Calculated properties

When Rb2TlBi3 (space group P-3m1) is calculated with r²SCAN+rVV10, the bulk modulus is 20 GPa.
We ran r2SCAN meta-GGA on the (001) surface plane of lutetium oxide (Lu₂O₃) (space group Pbcn, #60) and found that its surface energy γ is 1.50 J/m2.
When zinc-blende BeSe (space group F-43m) is calculated with G0W0 with spin-orbit coupling, the calculated band gap is 4.12 eV. Measurements on it find a band gap of 4.2 eV.
We ran r²SCAN+rVV10 on Li₂ZnTe₂ (space group Fdd2, #43) and found that its theoretical density is 4.48 g/cm³, its formation energy with respect to competing phases is 68 meV atom⁻¹ and its cohesive energy (E_coh) is 2.84 eV atom⁻¹.